First-principles data

## SrVAsO6 (P312)
LDA results
mean electron mass: 0.98 m_e